DFT results

DFT (PBEsol) run on InBPAs (P3m1), +0.8% biaxial strain in the (10-10) plane finished: electronic DOS in a window of about ±0.2 eV centered on the Fermi energy = 0.092 states/eV per atom, total energy per atom referenced to zero strain = 1.371 meV atom⁻¹, mean biaxial stress (tension positive) = 1.496 GPa
DFT (PBE) run on VTiO₄ (Cmmm, orthorhombic) finished: electronic DOS in a window of about ±0.2 eV centered on the Fermi energy = 0.483 states/eV per atom, spin polarisation of the electronic states near the Fermi level = 99.61 %, largest local magnetic moment (spin contribution) = 0.765 μB
vdW-DF-cx run on ZrMoCN (P3m1, trigonal), shear strain of +2.25% between the [112̄0] and [11̄00] directions finished: electronic DOS in a window of about ±0.2 eV centered on the Fermi energy = 0.701 states/eV per atom, mean Fermi velocity ⟨v_F⟩ = 3.192 10⁵ m/s, total energy per atom referenced to zero strain = 2.744 meV atom⁻¹, stress in shear = 3.362 GPa
revPBE run on Fe₄RhCo₃ (P4/mmm, tetragonal), at 9 gigapascals finished: electronic DOS in a window of about ±0.2 eV centered on the Fermi energy = 0.794 states/eV per atom, spin polarisation of the electronic states near the Fermi level = -61.20 %, largest local magnetic moment (spin contribution) = 2.824 μB
DFT-LDA run on Ru₅Co (P6̄m2, hexagonal) finished: electronic DOS in a window of about ±0.2 eV centered on the Fermi energy = 0.941 states/eV per atom, spin polarisation of the electronic states near the Fermi level = 1.38 %, largest local magnetic moment (spin contribution) = 0.938 μB
DFT (PBE) run on β-elemental tin, +2% equibiaxial strain in (001), other strain components zero finished: electronic DOS in a window of about ±0.2 eV centered on the Fermi energy = 0.492 states/eV per atom, mean Fermi velocity ⟨v_F⟩ = 12.55 10⁵ m/s
DFT (PBE) run on WC (tungsten monocarbide) (P6₃mc, hexagonal), with the lattice vectors of WN (remark: doubtful) finished: electronic DOS in a window of about ±0.2 eV centered on the Fermi energy = 0.234 states/eV per atom, mean Fermi velocity ⟨v_F⟩ = 3.715 10⁵ m/s
DFT (PBEsol) run on PtNi₃Al₄ (R3, rhombohedral), uniaxial [0001] strain of -1% (remark: doubtful) finished: electronic DOS in a window of about ±0.2 eV centered on the Fermi energy = 0.256 states/eV per atom
DFT-LDA run on MnFe₇ (P2/m, monoclinic), +3% equibiaxial strain in (001), other strain components zero finished: electronic DOS in a window of about ±0.2 eV centered on the Fermi energy = 1.077 states/eV per atom, spin polarisation of the electronic states near the Fermi level = 41.70 %, largest local magnetic moment (spin contribution) = 2.321 μB
r2SCAN meta-GGA run on SrTi₂ZrO₆ (P4/mmm, tetragonal), at 12 gigapascals finished: electronic DOS in a window of about ±0.2 eV centered on the Fermi energy = 0.460 states/eV per atom
DFT (PBEsol) run on TiNbGe₂Si₂ (C2, monoclinic), +1.6% (100) biaxial strain finished: electronic DOS in a window of about ±0.2 eV centered on the Fermi energy = 0.315 states/eV per atom
LAK run on ZnPtAs₂ (R3m, rhombohedral) finished: electronic DOS in a window of about ±0.2 eV centered on the Fermi energy = 0.464 states/eV per atom, mean Fermi velocity ⟨v_F⟩ = 6.131 10⁵ m/s